Calculations on Ti2Ge3Si [Pmma] with r²SCAN yield an electronic density of states at the Fermi level N(E_F) of 0.24 per eV per atom.
Calculations on Ca2IrZn6 [P-3m1] with r²SCAN yield an electronic density of states at the Fermi level N(E_F) of 0.34 per eV per atom.
Calculations on FeCo2SnN [P4/mmm] with r²SCAN yield an electronic density of states at the Fermi level N(E_F) of 0.27 per eV per atom.
With r²SCAN, we obtain for CoPd2 [I4/mmm] an electronic density of states at the Fermi level N(E_F) of 0.68 per eV per atom.